crystal & space group & case & method & result \\
\hline
InGa₅Te₃Se₃ & Cm, #8 & - & rVV10 & formation energy -0.41 eV/atom \\
Tl2HgSnTe4 & I-42m & (100) surface, 8.4 Å film & HSE06 & calculated band gap 1.66 eV \\